Computed values

B3LYP gives GeBiSbTe4 (R3m) (remark: doubtful: the step to a band edge, which was taken from another method's bands, may not hold here) a calculated energy band gap of 0.62 eV. In the lab, GeBiSbTe4 (trigonal, R-3m) shows a band gap of 0.2 eV.